Task: estimate the r2SCAN+rVV10 result for the reaction Ga-O + HBr → Ga-Br + H-O of one molecule with one Ga-O bond in amorphous phase of InGaZnO4 (empty site before the molecule arrives, a chosen 1.84 Å Ga–O bond whose attacked Ga is bonded to 4 O and whose leaving O is bonded to 2 Ga and 1 Zn at 115° and 122° to it) (remark: a learned potential made the glass).
Answer: Bader charge on the attacked Ga atom 1.90 e and leaving O Bader charge -1.29 e